Computed values

| Formula | Symmetry | Method | Remark | Highest phonon wavenumber at q = 0 (without LO–TO splitting) [1/cm] |
|---|---|---|---|---|
| HfTaTi₂N₄ | Cmmm, No. 65 | PET-OMAD-S (machine-learned potential) | without LO-TO splitting | 646 |